According to r2SCAN, Ba2Ag4In3Ga (P-4m2, #115) (-1% uniaxial strain parallel to [110]) has an average Poisson strain of 0.419 %.
According to r2SCAN, BaMgAu (P-62m) (+3% uniaxial strain along [11-20]) has an average Poisson strain of -1.349 %.
At the PBEsol level, Fe2Si (P-3m1) (+1.6% uniaxial strain along [0001]) shows an average Poisson strain of -0.361 %.
According to r2SCAN, AlB2-type ZrB2 (P6/mmm) (-2% uniaxial strain along [0001]) has an average Poisson strain of 0.400 %.